Calculations on tricarbonyl(2,3-dimethylbutadiene)ruthenium adsorbed on TiN(111) slab with F adatoms filling all the positions that would continue the N sublattice (supercell area of 0.93 nm²) with r²SCAN+rVV10 yield a shortest distance from the molecule's H to the surface's F of 2.34 Å and a net charge of the adsorbed molecule by Bader charge analysis of 0.02 e.

Calculations on the reaction Hf(NMe2)4 → Hf(NMe2)3* + NMe2* (Hf(NMe2)4 = tetrakis(dimethylamido)hafnium) at a full inhibitor layer of (dimethylamino)dimethyl(octyl)silane (bound by SiMe2(nOct)(NMe2) → SiC11H26N* + CH3*; 1.3 per nm²) on clean W(110) surface (at a gas pressure of 10 Pa, in a 1.48 nm² simulation cell) with transition-state theory on optB88-vdW//r²SCAN+rVV10 (remark: not checked against measurements; an unconfirmed saddle; its electronic state is in doubt; the inhibitors move aside, over an unknown barrier; with estimated vibrations) yield a log10 of the rate constant from the adsorbed state in s⁻¹ at 250 °C of -11.2.

With rev-vdW-DF2//r²SCAN+rVV10, we obtain for bis(cyclopentadienyl)ruthenium adsorbed on SiO₂(101) (α-cristobalite, 4.9 surface Cl/nm²) (supercell area of 1.63 nm²) (remark: not checked against measurements) an E_ads of the molecule (negative = bound) of -0.42 eV.

Calculations on the reaction Ru(EtCp)2 → C14H17Ru* + H* (by C-H scission, on the surface's metal atoms; Ru(EtCp)2 = bis(ethylcyclopentadienyl)ruthenium) at a full inhibitor layer of aniline (bound by aniline → C6H6N* + ½ H2; 4.0 per nm²) on Ru(0001) + (2×2)-O_hcp at θ = 1/4 (supercell area of 1.76 nm²) with r²SCAN+rVV10 yield a net Bader charge of the reacting C atom at the TS of -0.15 e and a net Bader charge of the reacting H atom at the TS of -0.05 e.